As5GeTe9 in P1, close pair by rVV10 -> theoretical widest gap in the density of states around EF 0.226 eV, theoretical HOMO-LUMO gap 0.000 eV
wurtzite magnesium telluride, (10-10)-oriented surface, 7.9 Å film by DFT-LDA -> ionisation energy 6.16 eV